First-principles data

According to r2SCAN meta-GGA, an indium dopant on a gold site (site 2 of 2) in monoclinic Au4Ta (space group C2/m) (1 in 24) has a mean density of states in a window of roughly ±0.4 eV centred on E_F of 0.582 states/eV per atom.

According to r2SCAN+SOC, a neutral tin vacancy defect (site 2 of 2) in tetragonal Ag12InSn3 (space group P4/mmm) (32-atom cell) (remark: doubtful) has a mean density of states in a window of roughly ±0.4 eV centred on E_F of 0.312 states/eV per atom.

At the r2SCAN+SOC level, a neutral phosphorus vacancy defect in hexagonal BaPPd (space group P-6m2) (24-atom cell) (remark: doubtful) shows a mean density of states in a window of roughly ±0.4 eV centred on E_F of 0.405 states/eV per atom.

According to HISS, a neutral calcium antisite on the lanthanum site in orthorhombic CaLa2Zn (space group Immm) (36-atom cell) has a mean density of states in a window of roughly ±0.4 eV centred on E_F of 0.744 states/eV per atom.

According to HISS, a chlorine dopant on a carbon site in rhombohedral CNi3 (1 in 8) (remark: doubtful: the average over energy may be far from the value at the Fermi level itself, and can even change the other way) has a mean density of states in a window of roughly ±0.4 eV centred on E_F of 0.310 states/eV per atom.

At the HSE06 hybrid DFT level, a neutral Mg-on-Al antisite (4-fold site) in SrMgAl3 (space group I-4m2) (45-atom cell) shows a mean density of states in a window of roughly ±0.4 eV centred on E_F of 0.257 states/eV per atom.

According to GGA-PBEsol, a neutral hafnium vacancy defect (site 3 of 3) in triclinic Hf5N5Sc (space group P-1) (33-atom cell) has a mean density of states in a window of roughly ±0.4 eV centred on E_F of 0.308 states/eV per atom.

At the HSE06 hybrid DFT level, 5H-CaAlSi (space group P-6m2) shows a mean density of states in a window of roughly ±0.4 eV centred on E_F of 0.274 states/eV per atom.

According to WC, a neutral palladium vacancy defect in tetragonal Mo2PdV3 (space group P4/mmm) (24-atom cell) has a mean density of states in a window of roughly ±0.4 eV centred on E_F of 1.000 states/eV per atom.

According to optB88-vdW, rhombohedral Ag3IrSc4 (space group R-3m) has a mean density of states in a window of roughly ±0.4 eV centred on E_F of 0.793 states/eV per atom.

At the HSE06 hybrid DFT level, triclinic MgYZn11 (space group P1) (close pair) shows a mean density of states in a window of roughly ±0.4 eV centred on E_F of 0.202 states/eV per atom.

According to GGA-PBEsol, a cadmium dopant on an aluminum site (next to 8 Al and 4 W) in tetragonal AgAl8Ti2W (space group P4mm) (1 in 16) has a mean density of states in a window of roughly ±0.4 eV centred on E_F of 0.557 states/eV per atom and a highest spin magnetic moment among all atomic sites of 0.000 μB.